Calculated properties

Calculations on gaseous ZnH(SiH3) (name: hydrido(silyl)zinc) with ωB97M-V//ωB97X-D3(BJ) yield a ΔE for cation relaxation from the neutral equilibrium structure of -0.50 eV. Calculations on gaseous ZrCl3(NHMe) (name: trichloro(methylamido)zirconium) with ωB97M-V//ωB97X-D3(BJ) yield a ΔE for cation relaxation from the neutral equilibrium structure of -0.69 eV and a change in anion energy upon geometry optimization from the neutral structure of -0.51 eV. With ωB97M-V//ωB97X-D3(BJ), we obtain for gaseous Hf(MeCp)2Me (name: methylbis(methylcyclopentadienyl)hafnium) a ΔE for cation relaxation from the neutral equilibrium structure of -0.06 eV. Calculations on gaseous SnMe2(OH) (name: hydroxodimethyltin) with ωB97M-V//ωB97X-D3(BJ) yield a ΔE for cation relaxation from the neutral equilibrium structure of -1.01 eV and a change in anion energy upon geometry optimization from the neutral structure of -0.61 eV. Calculations on gaseous Hf(NEtMe) (name: (ethylmethylamido)hafnium) with ωB97M-V//ωB97X-D3(BJ) yield a ΔE for cation relaxation from the neutral equilibrium structure of -0.15 eV. With ωB97M-V//ωB97X-D3(BJ), we obtain for gaseous W(CO)4(PF3) (name: tetracarbonyl(trifluorophosphine)tungsten) a ΔE for cation relaxation from the neutral equilibrium structure of -0.29 eV and a change in anion energy upon geometry optimization from the neutral structure of -0.25 eV. Calculations on gaseous RuF3Cl (name: chlorotrifluororuthenium) with ωB97M-V//ωB97X-D3(BJ) (remark: a ground state's spin is unsure; spin-contaminated) yield a ΔE for cation relaxation from the neutral equilibrium structure of -1.17 eV. Calculations on gaseous Ir(PF3)2 (name: bis(trifluorophosphine)iridium) with ωB97M-V//ωB97X-D3(BJ) yield a ΔE for cation relaxation from the neutral equilibrium structure of -0.74 eV and a change in anion energy upon geometry optimization from the neutral structure of -0.76 eV. Calculations on gaseous AlMeCl2 (name: dichloro(methyl)aluminium) with ωB97M-V//ωB97X-D3(BJ) yield a ΔE for cation relaxation from the neutral equilibrium structure of -0.91 eV. With ωB97M-V//ωB97X-D3(BJ), we obtain for gaseous ZrPhCl3 (name: trichloro(phenyl)zirconium) a ΔE for cation relaxation from the neutral equilibrium structure of -0.50 eV and a change in anion energy upon geometry optimization from the neutral structure of -0.36 eV. Calculations on gaseous AsEt (name: ethylarsenic) with ωB97M-V//ωB97X-D3(BJ) yield a ΔE for cation relaxation from the neutral equilibrium structure of -0.12 eV and a change in anion energy upon geometry optimization from the neutral structure of -0.03 eV. Calculations on gaseous As(SH)2 (name: bis(sulfanyl)arsenic) with ωB97M-V//ωB97X-D3(BJ) yield a ΔE for cation relaxation from the neutral equilibrium structure of -0.19 eV and a change in anion energy upon geometry optimization from the neutral structure of -0.74 eV. With ωB97M-V//ωB97X-D3(BJ), we obtain for gaseous RhMe (name: methylrhodium) (remark: a ground state's spin is unsure) a ΔE for cation relaxation from the neutral equilibrium structure of -0.09 eV and a change in anion energy upon geometry optimization from the neutral structure of 0.00 eV. With ωB97M-V//ωB97X-D3(BJ), we obtain for gaseous BiH (name: bismuth monohydride) a ΔE for cation relaxation from the neutral equilibrium structure of 0.00 eV and a change in anion energy upon geometry optimization from the neutral structure of 0.00 eV. With ωB97M-V//ωB97X-D3(BJ), we obtain for gaseous Ge(NH2) (name: amidogermanium) a ΔE for cation relaxation from the neutral equilibrium structure of -0.05 eV. With ωB97M-V//ωB97X-D3(BJ), we obtain for gaseous GaMe3(NCMe) (name: (acetonitrile)trimethylgallium) a ΔE for cation relaxation from the neutral equilibrium structure of -1.03 eV.